First-principles data

Crystal, System, Theory, Remark, Electron affinity [eV]
BiSbSeTe2, sheet, HSE12s, doubtful, 4.4